Calculated properties

1. HfO₂ (space group P2₁/c, #14), baddeleyite form, lattice parameters a < b < c, monoclinic angle β = 100°, under (101)[010] shear stress only: r2SCAN meta-GGA ΔV/V0 at shear strain γ = 16.5% 2.7 %, ΔV/V0 at shear strain γ = 17.5% 3.2 %
2. amorphous InGaZnO4, O atom (bonded to 3 In and 1 Ga; 2.86 Å from the defect) at interstitial H (charge +1; as a hydroxyl; nearest metals Ga at 2.5 Å, Zn at 2.5 Å, Zn at 2.7 Å, Ga at 2.8 Å and Ga at 3.0 Å): r2SCAN meta-GGA (remark: not checked against measurements; a learned potential made the glass; includes a lasting rearrangement of the glass; without the cell's charged background, about 0.2 eV higher per unit of positive charge; with the core hole its sign may differ) initial-state O 1s core-level binding energy shift relative to the O average in the defect-free film 0.06 eV, initial-state O 1s core-level shift (CLS) from the same atom's binding energy in the pristine structure -0.01 eV
3. α-cristobalite SiO₂(101) slab with single (Q3) silanols at a coverage of 4.9 nm⁻², surface O atom (bonded to H and Si, and to Al of the adsorbate; 0.1 Å below the adsorbate-free surface's top heavy atom) beside the adsorbed product of the step O-AlEt2* + H2O → O-AlEt(OH)* + C2H6 (earlier: AlEt3 monomer binds at O-H and loses Et as C2H6), adsorbate coverage of 0.61 per nm²: r²SCAN on r²SCAN+rVV10 geometries (remark: the product may have lower forms) Bader atomic charge q(O) in the electronic ground state -1.52 e, atoms-in-molecules (AIM) charge on O with the core vacancy present and its charge counted -0.93 e
4. NH₂/NH-terminated amorphous Si₃N₄ (4.3 NH₂/nm², 4.3 NH/nm²), reaction N-H* + HfCp(OMe)3 → N-Hf(C5H5)(OMe)2* + MeOH (HfCp(OMe)3 = (cyclopentadienyl)trimethoxohafnium) at a full inhibitor layer of acetic acid (bound by AcOH + NH2* → C2H3O2* + NH3; 4.3 per nm²), less one molecule per cell,, at a gas pressure of 10 Pa, in a 1.16 nm² simulation cell: transition-state theory on HSE06-D3(BJ)//r²SCAN+rVV10 (remark: not checked against measurements; its edge-sharing tetrahedra may be unusually reactive; one patch of a glass that a learned potential made; the slab has a lower form; with estimated vibrations) Arrhenius activation energy of the reaction from the adsorbed state at 250 °C 0.96 eV, base-10 logarithm of the unimolecular rate constant from the adsorbed state in s⁻¹ at 250 °C -1.3, log10 kr (reverse reaction, kr in s⁻¹) at 250 °C 10.7, log10 of the reactive sticking coefficient at 250 °C -11.0
5. Cl-covered Ru(0001) at a coverage of 15.9 Cl atoms/nm², starting from the clean surface, removal of one surface atom as RuCl4(g), cell area 0.76 nm²: RPBE//r²SCAN+rVV10 (remark: not checked against measurements; a rebuilt layer, which a real surface needn't reach; an upper bound) lowest removal energy found among the sites, with any ligands supplied by the surface -0.46 eV
6. otherwise H-covered Si(110), loss peak (mostly the symmetric Si-H stretch of SiH2 bonded to C and Si) in the infrared difference spectrum (after less before, reacting groups only, field normal to the surface, 20 cm-1 line width) of the step SiH2CH3* → SiH* + CH4(g) (at two bonded surface atoms (Si-SiH2CH3 and Si-H)), 1.3 nm² cell: r²SCAN+rVV10 (remark: the product may have lower forms) harmonic frequency ω 2199 cm-1